Computed values

| compound | symmetry | case | theory | optical absorption threshold at 10 per micron [eV] | reflectivity at 589 nm [%] | index of refraction at 589 nm | extinction coefficient k at 589 nm | index of refraction at 193 nm | extinction coefficient k at 193 nm | expt. |
|---|---|---|---|---|---|---|---|---|---|---|
| BeO | P42/mnm | +3% biaxial strain in the (100) plane | DFT-PBEsol | 7.440 | 7.611 | 1.762 | 0.000 | 1.995 | 0.000 | unstrained BeO (hexagonal, P63mc): refractive index = 1.72 (at 589 nm) |
| rhombohedral La₂PbI₂ | #166 | - | evGW0@r²SCAN | 1.055 | 27.87 | 2.608 | 1.202 | 1.632 | 1.756 | - |
| tetragonal ordered Hf₀.₂₅Zr₀.₇₅O₂ | #121 | +1.5% biaxial strain in the (100) plane | MN15-L | 5.276 | 14.38 | 2.222 | 0.000 | 3.020 | 0.735 | - |
| rhombohedral LuSiO | #166 | - | PBE0-1/3 | 3.332 | 24.94 | 2.995 | 0.000 | 2.534 | 2.526 | - |
| tetragonal NaLiRaSnSe₄ | #82 | -1.6% biaxial strain in the (001) plane | DFT-PBEsol | 2.495 | 26.41 | 3.113 | 0.067 | 1.734 | 2.074 | - |
| CS2 | Cmce | -1.6% biaxial strain in the (001) plane | CAM-B3LYP | 7.146 | 8.736 | 1.839 | 0.000 | 2.477 | 0.000 | - |
| orthorhombic Fr₃KBrCl₃ | #38 | - | hybrid DFT (HSE06) | 6.460 | 5.194 | 1.590 | 0.000 | 1.891 | 0.146 | - |
| Mg2HgO3 | P2/m | on the lattice of Mg2CdO3 | rSCAN | 2.753 | 17.12 | 2.400 | 0.148 | 1.792 | 0.970 | - |
| BaTiAs2O8 | C2/m | - | DFT-PBEsol | 3.449 | 12.96 | 2.125 | 0.000 | 1.928 | 0.864 | - |
| rhombohedral Sb₂S₃ | #167 | at 1.5 GPa | TM | 1.817 | 42.21 | 4.498 | 0.952 | 1.444 | 1.688 | Sb2S3 (amorphous) at ambient pressure: refractive index = 2.943 (at 800 nm, ellipsometry) |
| orthorhombic Pd₂Se₃ | #63 | - | rev-vdW-DF2 | 1.012 | 45.91 | 3.726 | 2.284 | 1.466 | 1.550 | - |
| monoclinic Rb₄NaLiB₂P₄ | #8 | on the lattice of K4NaLiB2P4 | DFT (r2SCAN) | 2.573 | 21.14 | 2.702 | 0.000 | 1.673 | 1.093 | - |